Q: What does r²SCAN give for orthorhombic YIn4N5 (Pnma)?
A: The magnetic moment is 0.00 μ_B/atom.

Task: estimate the r²SCAN result for Sr4ON2 (P21/c).
Answer: magnetic moment 0.00 μ_B/atom

Q: What does r2SCAN+rVV10 give for rhombohedral Nb7S9 (R3) (remark: the magnetic order is undecided)?
A: The magnetic moment is 0.00 μ_B/atom.

Task: estimate the r²SCAN result for Rb3TlCu2Ti3Se8 (R-3m) (remark: the magnetic order is undecided).
Answer: magnetic moment 0.12 μ_B/atom

Task: estimate the HSEsol result for orthorhombic Cs2RbNbSe4 (P2_12_12_1).
Answer: magnetic moment 0.00 μ_B/atom

Task: estimate the r²SCAN result for ScNiSi3 (Cmmm).
Answer: magnetic moment 0.00 μ_B/atom

Task: estimate the r2SCAN+U result for CrVWO6 (P-421m).
Answer: magnetic moment 0.11 μ_B/atom

Task: estimate the GGA-PBEsol result for orthorhombic Sr3Fe2B4C4AsP (Aea2) (remark: the magnetic order is undecided).
Answer: magnetic moment 0.00 μ_B/atom